First-principles data

Compound & Space group & Case & Method & Density of states within about 0.4 eV of the Fermi level [states/eV per atom] \\
\hline
TiZrPTe2 & - & neutral Te vacancy (next to 1 Ti and 2 Zr) in a sheet, 20-atom cell & DFT-PBE & 0.511 \\
NiSi2 & Immm, no. 71 & In-for-Si substitution (In_Si), under +2% of biaxial strain in the (110) plane, 1 in 16 & DFT (LDA) & 0.283 \\